Q: What does DFT-r2SCAN give for Sc<sub>2</sub>AlF<sub>9</sub> [P-3m1, no. 164]?
A: The gap slope with pressure is 58.2 meV/GPa, the calculated gap slope with log volume is -6.32 eV, the calculated least direct gap slope with log volume is -6.48 eV and the hydrostatic bulk modulus is 109 GPa.